Simulation summary

Formula; System; Method; Remark; Result
Si dangling-bond defect of the N_2O≡Si type near the interface of Si₂N₂O on Si(001); 3.4 Å into the amorphous Si2N2O from interface 2, Fermi level at the VBM of Si, against H2 molecules; r²SCAN; "one site in one model; not checked against measurements"; "formation energy in charge state +1, referenced to the H-passivated site 0.00 eV; formation energy in charge state 0, referenced to the H-passivated site 1.35 eV; formation energy in charge state -1, referenced to the H-passivated site 2.54 eV"
an N dangling bond (backed by two Si) near the interface of SiO2 on Si3N4; 6.0 Å into the amorphous Si3N4 from interface 2, Fermi level at the VBM of amorphous Si3N4, against H2 molecules; HSE; "one site in one model; not checked against measurements"; "formation energy in charge state +1, referenced to the H-passivated site 2.50 eV; formation energy in charge state 0, referenced to the H-passivated site 2.67 eV; formation energy in charge state -1, referenced to the H-passivated site 4.03 eV"
O dangling bond (one Si back-bond) near the a-SiO₂/1L-MoS₂ interface; 0.5 Å into the amorphous SiO2 from interface 1, Fermi level at the VBM of monolayer MoS2, against H2 molecules; HSE06+D3(BJ); "one site in one model; includes a wider rearrangement of the stack; not converged with the cell's size; not checked against measurements"; "formation energy in charge state +1, referenced to the H-passivated site 1.65 eV; formation energy in charge state 0, referenced to the H-passivated site 2.91 eV"
gallium dangling bond back-bonded to three arsenic atoms near the interface of HfO₂ with the (110) surface of GaAs; 0.9 Å into the GaAs from interface 2, the lower (110) face of GaAs against HfO2, Fermi level at the VBM of GaAs, against H2 molecules; HISS; "one site in one model; not checked against measurements"; "formation energy in charge state +1, referenced to the H-passivated site -0.43 eV; formation energy in charge state 0, referenced to the H-passivated site 0.89 eV; formation energy in charge state -1, referenced to the H-passivated site 2.30 eV"